Computed values

## methylated a-SiO2 slab modeling SiOCH, bearing 2.8 Si-CH3 groups and 1.4 OH groups per nm², bis(2,4-dimethylpentadienyl)ruthenium adsorbed on a full inhibitor layer of acetic acid (bound by AcOH + OH* → C2H3O2* + H2O; 0.7 per nm²), cell footprint 1.45 nm², gas pressure set to 10 Pa
transition-state theory on rev-vdW-DF2//r²SCAN+rVV10 results
remark: not checked against measurements; one patch of a glass that a learned potential made; the slab may have a lower form; with estimated vibrations
common logarithm of the fraction of sites occupied by the intact molecule at equilibrium at 250 °C, disregarding reactions: -10.4

## bare Co(0001), reaction MoCl5 → MoCl4* + Cl* at a full inhibitor layer of aniline (bound by aniline → C6H6N* + ½ H2; 2.0 per nm²), less one molecule per cell,, 1.47 nm² cell
r²SCAN+rVV10 results
remark: not checked against measurements; an unconfirmed saddle
ΔE_TS (vs. separated reactants): -4.80 eV
activation barrier relative to the adsorbed state: 0.30 eV

## clean (110) surface of tungsten, reaction [C2H5O]* + MoOCl4 → Cl* + [C2H5O]MoOCl3 at a full inhibitor layer of ethanol (bound by EtOH → C2H5O* + ½ H2; 6.7 per nm²), cell footprint 1.48 nm², gas pressure set to 10 Pa
transition-state theory on r²SCAN+rVV10 results
remark: not checked against measurements; a lower path may exist; each molecule is taken to wait as the bound ion; with estimated vibrations
log10 of the reactive sticking probability at 400 °C: 0.0

## hydroxyl-terminated α-Al2O3(0001) at a bridging OH coverage of 15.3 nm⁻², Al atom (bonded to 2 C and Cl, and to O of the surface) of intact adsorbed AlMe2Cl, θ = 0.73 nm⁻²
PBEsol ΔSCF on r²SCAN+rVV10 geometries results
remark: not checked against measurements
Al 2p3/2 XPS chemical shift vs. gas-phase Al(CH3)2Cl (its Al bonded to 2 C and Cl): -2.94 eV